1. H-doped Σ5 (210)[001] symmetric tilt grain boundary in fcc Rh, interstitial solute, 3.1×10¹⁴ atoms/cm²: LAK + Landauer transport (remark: the same calculation in r2SCAN missed its lab check on pure metals' clean boundaries; may not be converged) ΔRA relative to the clean boundary 0.003 fΩ m², resistance-area product 0.305 fΩ m², mean reflection coefficient for electrons 42.0 %, conductance per area from the Landauer formula 1.376 ×10¹⁵ S/m²
2. O occupying an interstitial site at an asymmetric Σ = 75 grain boundary (52.2°, boundary planes (3 4̄ 0) and (2 1̄1 10)) in CsCl-type NiAl, rank 73 among 141 sites, lowest MLIP energy first, solute density 0.81 nm⁻²: PBEsol + Landauer transport (remark: the same calculation in r2SCAN missed its lab check on pure metals' clean boundaries; it moved off that site as it relaxed; may depend on the cell's size; may not be converged) ΔRA relative to the clean boundary 0.085 fΩ m², resistance-area product 0.773 fΩ m², average electron reflection coefficient, incident from the (3 4̄ 0) grain 44.2 %, average electron reflection coefficient, incident from the (2 1̄1 10) grain 44.6 %, conductance per area from the Landauer formula 0.5745 ×10¹⁵ S/m²
3. Ni at the Σ3 (111)[11̄0] symmetric tilt grain boundary in bcc Mo, sitting substitutionally on Mo positions, solute excess counted as 5.82 solute atoms per nm²: PBEsol + Landauer transport (remark: the same calculation in r2SCAN missed its lab check on pure metals' clean boundaries) ΔRA relative to the clean boundary -0.146 fΩ m², resistance-area product 0.624 fΩ m², mean reflection coefficient for electrons 43.8 %, conductance per area from the Landauer formula 0.7024 ×10¹⁵ S/m²
4. Cl at the (3 4̄ 0)/(2 1̄1 10) Σ75 asymmetric GB (52.2°) of fcc Ir, lowest-energy structure located, 3.61 solutes per nm²: PBEsol + Landauer transport (remark: the same calculation in r2SCAN missed its lab check on pure metals' clean boundaries; the solute changed the boundary's structure; a lower structure may exist) ΔRA relative to the clean boundary 0.15 fΩ m², resistance-area product 0.722 fΩ m², average electron reflection coefficient, incident from the (3 4̄ 0) grain 59.9 %, average electron reflection coefficient, incident from the (2 1̄1 10) grain 59.3 %, conductance per area from the Landauer formula 0.8254 ×10¹⁵ S/m²
5. interstitial O atom at the asymmetric 53° (12 -10 -2 3)/(-4 -6 10 13) GB in hcp Ru, rank 2 among 161 sites, lowest MLIP energy first, solute density 0.77 nm⁻²: LAK + Landauer transport (remark: the same calculation in r2SCAN missed its lab check on pure metals' clean boundaries) ΔRA relative to the clean boundary 0.017 fΩ m², resistance-area product 0.813 fΩ m², R̄ for electrons incident from the (12 -10 -2 3) grain 52.8 %, R̄ for electrons incident from the (-4 -6 10 13) grain 59.9 %, conductance per area from the Landauer formula 0.6933 ×10¹⁵ S/m²
6. F interstitial at the (101) twin boundary of MnP-type NiSi, solute coverage 0.99 atoms/nm²: r²SCAN + Landauer transport (remark: this method missed its lab check on pure metals' clean boundaries; a lower structure may exist; may not be converged) ΔRA relative to the clean boundary 0.24 fΩ m², resistance-area product 1.91 fΩ m², mean reflection coefficient for electrons 54.4 %, conductance per area from the Landauer formula 0.2842 ×10¹⁵ S/m²
7. F interstitial at the asymmetric Σ75 (3 4̄ 0)/(2 1̄1 10) grain boundary in fcc Cu (misorientation 52.2°), rank 3 among 62 sites, lowest MLIP energy first, solute density 1.04 nm⁻²: PBEsol + Landauer transport (remark: the same calculation in r2SCAN missed its lab check on pure metals' clean boundaries; may depend on the cell's size) ΔRA relative to the clean boundary 0.074 fΩ m², resistance-area product 0.269 fΩ m², mean reflection coefficient for electrons 23.9 %, conductance per area from the Landauer formula 0.8892 ×10¹⁵ S/m²
8. P substituting for Al at the Σ11 (113)[1-10] symmetric tilt grain boundary in L12 Al3Sc, solute coverage 0.9 atoms/nm²: r²SCAN + Landauer transport (remark: this method missed its lab check on pure metals' clean boundaries; may not be converged) ΔRA relative to the clean boundary -0.070 fΩ m², resistance-area product 1.67 fΩ m², mean reflection coefficient for electrons 48.9 %, conductance per area from the Landauer formula 0.2926 ×10¹⁵ S/m²
9. fluorite CoSi₂ Σ11 (113)[11̄0] symmetric tilt boundary with Mn replacing Co, solute coverage 1.07 atoms/nm²: LDA + Landauer transport (remark: the same calculation in r2SCAN missed its lab check on pure metals' clean boundaries; the functionals differ widely on the added resistance; what a magnetic solute adds depends strongly on the functional; the functionals differ on the solute's moment; may not be converged) ΔRA relative to the clean boundary 0 fΩ m², resistance-area product 1.86 fΩ m², mean reflection coefficient for electrons 60.2 %, conductance per area from the Landauer formula 0.3239 ×10¹⁵ S/m²
10. P substituting for Ru at the Σ3 (112)[1-10] symmetric tilt grain boundary in CsCl-type RuAl, 4.59 solute atoms per nm²: r²SCAN + Landauer transport (remark: this method missed its lab check on pure metals' clean boundaries; the solute changed the boundary's structure; may not be converged) ΔRA relative to the clean boundary 1.51 fΩ m², resistance-area product 2.16 fΩ m², mean reflection coefficient for electrons 74.7 %, conductance per area from the Landauer formula 0.3455 ×10¹⁵ S/m²